B1 CaS, La incorporated on the Ca sublattice, growth conditions most conducive to defect formation; r²SCAN with HSE06 band edges; defect formation enthalpy with the Fermi energy at midgap -0.81 eV
zinc-blende InP in F-43m, Ge on P's site, in the growth that favours it most; r²SCAN+rVV10 with HSE06 band edges (remark: further charges may be stable); defect formation enthalpy with the Fermi energy at midgap 0.83 eV